Computed values

According to r2SCAN, Li2Mn2N3 in C2/m, monoclinic has a largest atomic moment of 2.04 μB, a magnetisation of 0.00 T, a size of the spin polarisation at Fermi level of 0.00 % and a lead of parallel spins over the best other order of -210 meV per magnetic atom.